DFT results

We ran HSE06 on r2SCAN geometries on an O atom (bonded to 2 In and 2 Zn at 2.03 to 2.10 Å) in amorphous indium-zinc oxide (2:1 In:Zn) (defect-free, quenched sample 1) (remark: such values missed their lab check; a learned potential made the glass) and found that its ¹⁷O quadrupolar coupling constant C_Q is 2.88 MHz.

When the reaction Ru(chd)(CO)3 → Ru(chd)(CO)2* + CO* (Ru(chd)(CO)3 = tricarbonyl(1,3-cyclohexadiene)ruthenium) on Ru(0001) (clean surface) (1.01 nm² cell) is calculated with RPBE//r2SCAN+rVV10 (remark: r2SCAN+rVV10 missed its lab check on barriers), the ETS − EIS, with the adsorbed state as initial state (IS) is 0.10 eV and the ETS − E(separated reactants) is -0.93 eV.